Calculated properties

a free-standing (0001) film of 6 cation layers cut from layered hexagonal (P63/mmc) GaN, indexed on a 3.3 × 3.3 × 4.7 Å cell, bare / one-shot HSE06 on r2SCAN+rVV10 orbitals and geometries (remark: this method missed its lab check; the k-mesh can miss a band edge) / ionisation energy (from the bulk band edge, mean of both faces) 5.46 eV
RuCl(CO)2 adsorbed on Al-terminated RuAl(100) / optB88-vdW//rev-vdW-DF2 (remark: the same calculation in rev-vdW-DF2 missed its lab check) / formation energy (against Ru(s), CH4(g), H2O(g), HCl(g) and H2(g)) 0.51 eV
3C-CSi, Mn replacing Si, in its lowest form at each charge / r2SCAN (remark: not checked against measurements) / lowest principal value of the elastic dipole (positive if it expands the crystal) (charge -1, Fermi level at the valence band top) 1.8 eV / middle principal value of the elastic dipole (positive if it expands the crystal) (charge -1, Fermi level at the valence band top) 8.5 eV / highest principal value of the elastic dipole (positive if it expands the crystal) (charge -1, Fermi level at the valence band top) 8.5 eV
Co(CO)/CoSi(100) with mixed Co/Si termination / optB88-vdW//rev-vdW-DF2 (remark: the same calculation in rev-vdW-DF2 missed its lab check) / formation energy (against Co(s), CH4(g), H2O(g) and H2(g)) 1.61 eV